Formula & System & Method & Remark & Result \\
\hline
gaseous Te(SiH3)2 & name: bis(silyl)tellurium & CCSD(T)//ωB97X-D3(BJ) & not checked against measurements & IE_v 8.55 eV; first adiabatic ionization energy 8.24 eV; adiabatic electron affinity 0.26 eV; VDE of the anion 1.66 eV \\
gaseous N2H4 & name: hydrazine & CCSD(T)//ωB97X-D3(BJ) & - & IE_v 10.18 eV; first adiabatic ionization energy 7.99 eV \\
gaseous W(NMe2) & name: (dimethylamido)tungsten & r2SCAN-D4//ωB97X-D3(BJ) & not checked against measurements & IE_v 6.03 eV; first adiabatic ionization energy 6.01 eV; EA_v 0.35 eV; adiabatic electron affinity 0.51 eV; VDE of the anion 0.71 eV \\
gaseous Rh(NH2)2 & name: diamidorhodium & CCSD(T)//ωB97X-D3(BJ) & not checked against measurements & IE_v 7.88 eV; EA_v 1.27 eV \\
gaseous C6H5Cl & name: chlorobenzene & CCSD(T)//ωB97X-D3(BJ) & - & IE_v 9.26 eV; first adiabatic ionization energy 9.05 eV \\
gaseous InMeBr2 & name: dibromo(methyl)indium & PBE0-D3(BJ)//ωB97X-D3(BJ) & not checked against measurements & IE_v 9.82 eV; first adiabatic ionization energy 9.37 eV; EA_v 0.41 eV; adiabatic electron affinity 1.67 eV; VDE of the anion 2.59 eV \\
gaseous MnI2 & name: manganese diiodide & B2GP-PLYP-D3(BJ)//ωB97X-D3(BJ) & not checked against measurements; includes a large, rough spin-orbit shift & IE_v 9.28 eV \\
gaseous InMe2(OH2) & name: aquadimethylindium & r2SCAN-D4//ωB97X-D3(BJ) & not checked against measurements & IE_v 6.46 eV; first adiabatic ionization energy 5.22 eV; EA_v 0.46 eV; AEA (anion consists of loosely bound fragments) 1.26 eV; VDE (anion optimizes to a loose complex of fragments) 1.75 eV \\
gaseous MnI3 & name: manganese triiodide & CCSD(T)//ωB97X-D3(BJ) & not checked against measurements; lacks the spin-orbit correction & IE_v 9.20 eV \\
gaseous Ag(CNMe) & name: (methyl isocyanide)silver & PBE0-D3(BJ)//ωB97X-D3(BJ) & not checked against measurements & IE_v 5.75 eV; first adiabatic ionization energy 5.48 eV; EA_v 0.18 eV; AEA (anion consists of loosely bound fragments) 1.26 eV; VDE (anion optimizes to a loose complex of fragments) 1.55 eV \\
gaseous AlMe(OH2) & name: aqua(methyl)aluminium & ωB97M-V//ωB97X-D3(BJ) & not checked against measurements & IE_v 6.86 eV; first adiabatic ionization energy 6.58 eV \\
gaseous Ta(NtBu)(NEt2)2 & name: (tert-butylimido)bis(diethylamido)tantalum & r2SCAN-D4//ωB97X-D3(BJ) & not checked against measurements & IE_v 6.16 eV; adiabatic ionization potential with rearrangement of the cation 5.52 eV; EA_v 0.26 eV; adiabatic electron affinity 0.40 eV; VDE of the anion 0.42 eV \\
gaseous InH(OH)2 & name: hydridodihydroxoindium & CCSD(T)//ωB97X-D3(BJ) & not checked against measurements & IE_v 11.02 eV; adiabatic ionization potential with rearrangement of the cation 7.49 eV; adiabatic electron affinity 0.84 eV; VDE of the anion 1.80 eV \\
gaseous SnCl4(PMe3) & name: tetrachloro(trimethylphosphine)tin & PBE0-D3(BJ)//ωB97X-D3(BJ) & not checked against measurements & IE_v 9.41 eV; adiabatic ionization energy (cation is a weakly bound complex of fragments) 8.19 eV; EA_v 0.81 eV; adiabatic electron affinity 1.93 eV; VDE of the anion 3.30 eV \\
gaseous ZnEtCl & name: chloro(ethyl)zinc & CCSD(T)//ωB97X-D3(BJ) & - & IE_v 10.28 eV \\
gaseous AlMe3(PMe3) & name: trimethyl(trimethylphosphine)aluminium & r2SCAN-D4//ωB97X-D3(BJ) & not checked against measurements & IE_v 8.21 eV; first adiabatic ionization energy 7.46 eV \\
gaseous V(NEtMe) & name: (ethylmethylamido)vanadium & PBE0-D3(BJ)//ωB97X-D3(BJ) & not checked against measurements & IE_v 6.15 eV; adiabatic ionization potential with rearrangement of the cation 5.87 eV; EA_v 0.34 eV; adiabatic electron affinity 0.43 eV; VDE of the anion 0.47 eV \\
gaseous MoCp & name: (cyclopentadienyl)molybdenum & CCSD(T)//ωB97X-D3(BJ) & - & IE_v 6.18 eV; first adiabatic ionization energy 5.77 eV \\
gaseous Zn(iBu) & name: isobutylzinc & B2GP-PLYP-D3(BJ)//ωB97X-D3(BJ) & not checked against measurements & IE_v 6.85 eV; first adiabatic ionization energy 6.69 eV; EA_v 0.62 eV; adiabatic electron affinity 0.73 eV; VDE of the anion 0.82 eV \\
gaseous SiH3Cl & name: chlorosilane & r2SCAN-D4//ωB97X-D3(BJ) & this method's mean absolute error is over its lab check's limit & IE_v 11.29 eV \\
gaseous ZrCl4(C2H4) & name: tetrachloro(ethylene)zirconium & r2SCAN-D4//ωB97X-D3(BJ) & not checked against measurements & IE_v 10.19 eV; EA_v 1.15 eV; adiabatic electron affinity 2.12 eV; VDE of the anion 3.26 eV \\
gaseous Nb(OEt)2 & name: diethoxoniobium & r2SCAN-D4//ωB97X-D3(BJ) & not checked against measurements & IE_v 6.92 eV; first adiabatic ionization energy 6.45 eV; EA_v 0.21 eV; adiabatic electron affinity 0.25 eV; VDE of the anion 0.25 eV \\
gaseous W(O)H2 & name: dihydridooxotungsten & CCSD(T)//ωB97X-D3(BJ) & not checked against measurements & IE_v 9.48 eV; first adiabatic ionization energy 8.30 eV; EA_v 1.32 eV \\
gaseous CCl2 & name: dichloromethylene & B2GP-PLYP-D3(BJ)//ωB97X-D3(BJ) & - & IE_v 9.90 eV; first adiabatic ionization energy 9.02 eV; adiabatic electron affinity 1.62 eV \\
gaseous Co(CO)(NO)(PF3) & name: carbonyl(nitrosyl)(trifluorophosphine)cobalt & B2GP-PLYP-D3(BJ)//ωB97X-D3(BJ) & not checked against measurements & IE_v 7.87 eV; first adiabatic ionization energy 7.33 eV; EA_v 1.18 eV; adiabatic electron affinity 1.95 eV; VDE of the anion 2.29 eV \\
gaseous c-C4H7F & name: fluorocyclobutane & CCSD(T)//ωB97X-D3(BJ) & - & IE_v 11.40 eV; first adiabatic ionization energy 10.02 eV \\
gaseous Hf(iPr)(OMe)3 & name: isopropyltrimethoxohafnium & r2SCAN-D4//ωB97X-D3(BJ) & not checked against measurements & IE_v 7.77 eV; first adiabatic ionization energy 7.00 eV \\
gaseous InF3(NCMe) & name: (acetonitrile)trifluoroindium & B2GP-PLYP-D3(BJ)//ωB97X-D3(BJ) & not checked against measurements; an electronic state is unsure & IE_v 12.97 eV \\
gaseous GaMePh & name: methyl(phenyl)gallium & B2GP-PLYP-D3(BJ)//ωB97X-D3(BJ) & not checked against measurements & IE_v 6.91 eV; first adiabatic ionization energy 5.77 eV; EA_v 0.76 eV; adiabatic electron affinity 1.22 eV; VDE of the anion 1.59 eV \\
gaseous CoHCl & name: chlorohydridocobalt & r2SCAN-D4//ωB97X-D3(BJ) & not checked against measurements & IE_v 10.14 eV; adiabatic ionization potential with rearrangement of the cation 8.80 eV; EA_v 2.21 eV; adiabatic electron affinity 2.21 eV; VDE of the anion 2.26 eV \\
gaseous AlHCl2 & name: dichlorohydridoaluminium & CCSD(T)//ωB97X-D3(BJ) & - & IE_v 12.02 eV; first adiabatic ionization energy 11.17 eV \\
gaseous AlMeF2 & name: difluoro(methyl)aluminium & CCSD(T)//ωB97X-D3(BJ) & - & IE_v 11.99 eV; first adiabatic ionization energy 10.74 eV \\